Cu in place of Ni at the Σ = 5 (210) symmetric tilt grain boundary (tilt axis [001]) in fluorite NiSi2, areal solute density 1/1.30 nm⁻² by GGA-PBEsol (remark: not checked against measurements) -> segregation energy from a substitutional site in bulk NiSi2 (negative if bound) (most stable site) -1.08 eV